Calculated properties

O vacancy capturing one H in amorphous In-Zn-O (In:Zn = 1:5), q = 0, H–Zn = 1.69 and 1.76 Å, nearest O at 2.41 Å from H by r2SCAN meta-GGA (remark: a learned potential made the glass) → Q$_B$(H) -0.45 e
an O vacancy holding one H in amorphous Ga2O3, charge 0, with H bonded to Ga at 1.71 Å, Ga at 1.91 Å, Ga at 2.02 Å, and 2.31 Å from the nearest O by r2SCAN meta-GGA (remark: a learned potential made the glass) → Q$_B$(H) -0.49 e
O vacancy capturing one H in amorphous In-Ga-O (In:Ga = 1:2), q = 0, H–Ga = 1.54 and 2.08 Å, nearest O at 2.28 Å from H by r2SCAN meta-GGA (remark: a learned potential made the glass) → Q$_B$(H) -0.43 e
interstitial H in amorphous InGaZnO4 (cooled at 3 K/ps), charge 0, with H bonded to Zn at 1.67 Å, Zn at 1.71 Å, and 2.26 Å from the nearest O by r2SCAN meta-GGA (remark: a learned potential made the glass) → Q$_B$(H) -0.19 e
zirconium disilicide (ZrSi$_2$) [Cmcm, No. 63], H hopping between interstitial positions, highest saddle point along the three-dimensional migration path, H adjacent to 2 Si and 2 Zr by r2SCAN meta-GGA → q$_{Bader}$(H) -0.70 e, hydrogen atomic volume V from Bader partitioning 4.8 Å³
nickel monosilicide (NiSi) [Pnma, No. 62], H hopping between interstitial positions, H at the maximum of the energy profile for [010] diffusion, with 2 Ni and 1 Si as neighbors by r2SCAN meta-GGA → q$_{Bader}$(H) -0.38 e, hydrogen atomic volume V from Bader partitioning 3.6 Å³
aluminum oxide (Al$_2$O$_3$) [R$\bar{3}$c, No. 167], (01$\bar{1}$2) cleavage with H occupying interstitial sites on the fracture plane, corundum-type structure, 8.2 H per nm² or 2 per primitive cell of the plane, neutral cell, cut between atomic planes 1.35 Å apart, with O outermost on both sides, with H on the relaxed surface after cleaving by r2SCAN meta-GGA → lower of the 2 different partial charges on hydrogen from Bader analysis -0.03 e, Bader charge on H (higher of 2 distinct values) 0.03 e, minimum H-H distance 0.756 Å, outward offset Δz of H from the outermost host atom along the surface normal (lower of 2 unique values) 1.38 Å, H height above the topmost host atom (higher of 2 distinct values) 1.69 Å
boron nitride (BN) [F$\bar{4}$3m, No. 216], hydrogen interstitial at a coherent twin boundary (CTB) lying on (111), rotational twin, defect charge q = +1 by r2SCAN meta-GGA → hydrogen Bader net charge at the most energetically favourable site within the fault 0.22 e, nearest-neighbour distance of H at the lowest-energy site in the fault 0.996 Å, Bader charge on H in the bulk-like region far from the fault 0.25 e, nearest-neighbor distance of H far from the fault 1 Å
excess hydrogen atom in a-Ti$_{35}$Si$_{22}$N$_{43}$, one simulation box, in the deepest energy well, surrounded by Ti at 1.84, 1.84 and 1.93 Å by r2SCAN meta-GGA (remark: a learned potential made the glass) → partial charge on hydrogen from Bader analysis -0.54 e, approximate partial molar volume of hydrogen (per atom) 2.9 Å³, change in the cell's magnetic moment on adding H 0.31 μB, maximum host-atom displacement (Ti atom) 0.14 Å
O vacancy capturing one H in amorphous In-Ga-O (In:Ga = 1:1), q = 0, H–In = 1.89 and 1.99 Å, nearest O at 2.59 Å from H by r2SCAN meta-GGA (remark: a learned potential made the glass) → Q$_B$(H) -0.44 e
rhodium metal (Rh) [Fm$\bar{3}$m, No. 225], (111) cleavage with H occupying interstitial sites on the fracture plane, Γ_H = 4.0 nm⁻² (1 per 4 primitive 2D cells), cell charge q = 0, cleavage between atomic planes spaced by 2.19 Å, pre-cleavage state with H in the host by r2SCAN meta-GGA → q$_{Bader}$(H) -0.08 e, shortest H-Rh interatomic distance 1.938 Å, expansion perpendicular to the sheet 0.09 Å
excess hydrogen atom in a-Ta$_{50}$N$_{32}$O$_{18}$, one simulation box, in the deepest energy well, surrounded by Ta at 2.00, 2.03 and 2.03 Å by r2SCAN meta-GGA (remark: a learned potential made the glass) → partial charge on hydrogen from Bader analysis -0.49 e, approximate partial molar volume of hydrogen (per atom) 1.3 Å³, maximum host-atom displacement (N atom) 0.06 Å